{"formula": "SrCaMg₂Hg₄Al₄", "sg": "C2/m", "xc": "PET-MAD-S 1.6 (machine-learned potential)", "formation energy [eV/atom]": -0.28}
{"formula": "Y₃PdAg₂(1 1 0) slab", "sg": "P4/mmm", "case": "t_film = 7.5 Å", "xc": "HSE", "calculated band gap [eV]": 0.00}
{"formula": "AuCoF₆", "sg": "P1̄", "case": "free-standing 2D crystal, 2-layer", "xc": "r2SCAN+rVV10", "largest spin moment on one atom [μB]": 3.010}
{"formula": "Al₂PN(0 1 0) slab", "sg": "Cm", "case": "t_film = 15.6 Å", "xc": "r²SCAN", "mean distance to the nearest neighbour [Å]": 1.989, "distance between the film's outermost nuclei [Å]": 14.97, "shortest distance between two atoms [Å]": 1.790}
{"formula": "InAl₅SbAs₅", "sg": "Pm", "xc": "PET-MAD-S 1.6 (machine-learned potential)", "bulk modulus [GPa]": 62}
{"formula": "In₃Al₃PAs₅", "sg": "R3", "case": "neutral In monovacancy, 24 atoms per supercell, pure elements as reference", "xc": "r²SCAN", "formation energy [eV]": 3.92}
{"formula": "K₃Pt₂O₄", "sg": "Cmcm", "case": "neutral K monovacancy (6-fold site), 36-site supercell", "xc": "GGA-PBEsol", "density of states within about 0.4 eV of the Fermi level [states/eV per atom]": 0.520}
{"formula": "W₃MoS₆Te₂", "sg": "P6̄m2", "case": "neutral Mo-on-Te antisite defect, 36 atoms per supercell, pure elements as reference", "xc": "PET-OMat-S (machine-learned potential)", "remark": "doubtful: it includes the strain energy of another functional's geometry", "formation energy [eV]": 2.49}
{"formula": "MgPdAuZn(1 1 0) slab", "sg": "F4̄3m", "case": "t_film = 8.8 Å", "xc": "rMS-RPBEl", "density of states within about 0.2 eV of the Fermi level [states/eV per atom]": 0.350}
{"formula": "Ag5InSn", "sg": "C2/c", "case": "Al substituting for In, 1 in 4", "xc": "r²SCAN", "lattice constant a [Å]": 12.35, "lattice constant b [Å]": 7.959, "lattice constant c [Å]": 5.461, "mean distance from the doped site to its 9 nearest neighbours [Å]": 2.767, "change in volume per atom [%]": -1.245}
{"formula": "HgZnS2", "sg": "Pmc21", "case": "(010) surface, 20.7 Å film", "xc": "r2SCAN+D3(BJ)-ATM", "calculated smallest direct gap [eV]": 1.234}
{"formula": "Ti₃Ru₂Pt(1 0 1) slab", "sg": "P4/mmm", "case": "t_film = 8.8 Å", "xc": "HISS", "work function [eV]": 3.57}
{"formula": "MnPt₂Sn₄(0001) slab", "sg": "R3̄m", "case": "t_film = 9.1 Å", "xc": "HSE", "net magnetic moment [μB/atom]": 0.56}
{"formula": "InGa₄P₄Sb(1 0 0) slab", "sg": "Imm2", "case": "t_film = 7.9 Å", "xc": "HSE", "surface energy [J/m2]": 0.62}
{"formula": "FrMnBr₃", "sg": "P6₃/mmc", "case": "Cl replacing Br, on 1 of 18 sublattice sites", "xc": "r²SCAN", "remark": "not the ground state", "substitution energy [eV]": -0.36}
{"formula": "AgGaP₂SeS₅", "sg": "P1", "xc": "r2SCAN+D3(BJ)", "onset of strong absorption (10 per μm) [eV]": 2.921, "reflectance at 589 nm [%]": 24.91, "refractive index at 589 nm": 2.977, "extinction coefficient at 589 nm": 0.207, "refractive index at 193 nm": 2.499, "extinction coefficient at 193 nm": 1.661}
{"formula": "RbNaMgO₂", "case": "thin (001)-oriented layer, ≈9-Å-thick layer with the outermost Rb substituted by K, indices in the ordered crystal's lattice basis", "xc": "HSE", "calculated smallest direct gap [eV]": 3.012}
{"formula": "La₃Cr₂N₆(1 0 1) slab", "sg": "I4/mmm", "case": "t_film = 3.7 Å", "xc": "HSE", "remark": "doubtful", "largest spin moment on one atom [μB]": 1.524}
{"formula": "Ti₂ZnAl", "sg": "P4/mmm", "case": "neutral Ti-on-Zn antisite defect, 32-site supercell", "xc": "r2SCAN+D3(BJ)-ATM", "density of states within about 0.4 eV of the Fermi level [states/eV per atom]": 0.906}
{"formula": "InGa₃Sb₄", "sg": "Pmm2", "case": "neutral In-on-Ga antisite defect (site 1 of 2), 32 atoms per supercell, pure elements as reference", "xc": "r²SCAN", "formation energy [eV]": 0.09}
{"formula": "InSnSe₃", "sg": "P3̄1m", "case": "free-standing 2D crystal, 1 monolayer", "xc": "HSE06+D3", "ionization energy [eV]": 6.17}
{"formula": "RuCoNiAl₃", "sg": "P4mm", "xc": "GGA-PBEsol", "density of states within about 0.4 eV of the Fermi level [states/eV per atom]": 0.451}
{"formula": "Ta₆Nb₅(1 0 0) slab", "sg": "C2/m", "case": "t_film = 11.7 Å", "xc": "r²SCAN", "work function [eV]": 3.49}
{"formula": "Ga₄AlBAs₄Sb₂", "sg": "Cm", "xc": "optB88-vdW", "remark": "doubtful: the gap is so narrow that the bands may be inverted", "mean electron effective mass [m_e]": 0.04}